DFT results

Task: estimate the GGA-PBE result for Ru2PtNi in Cmmm, orthorhombic.
Answer: mass per unit volume 13.86 g cm⁻³, average nearest-neighbour interatomic distance 2.648 Å, cell parameter a 5.297 Å, unit-cell parameter b 7.698 Å, unit-cell parameter c 2.679 Å and mean Ru-site bond distance (CN = 12) 2.683 Å

Q: What does GGA-PBEsol give for Sr2TiPbO6 in P4/mmm?
A: The mass per unit volume is 6.518 g cm⁻³, the average nearest-neighbour interatomic distance is 2.149 Å, the cell parameter a is 5.725 Å, the unit-cell parameter c is 4.090 Å and the mean Pb-site bond distance (CN = 6) is 2.097 Å.

Q: What does GGA-PBEsol give for Ag6InPb in P4/mmm, tetragonal?
A: The mass per unit volume is 10.90 g cm⁻³, the average nearest-neighbour interatomic distance is 2.926 Å, the cell parameter a is 4.190 Å, the unit-cell parameter c is 8.414 Å and the mean Pb-site bond distance (CN = 12) is 3.004 Å.

Task: estimate the GGA-PBEsol result for cristobalite-type BPO4.
Answer: mass per unit volume 2.738 g cm⁻³, average nearest-neighbour interatomic distance 1.478 Å, cell parameter a 4.385 Å, unit-cell parameter c 6.674 Å and mean B-site bond distance (CN = 4) 1.466 Å
As measured, it has a density of 2.804 g/cm³ (tetragonal, X-ray density, grown by chemical transport) and a = 4.33 Å (powder, X-ray diffraction).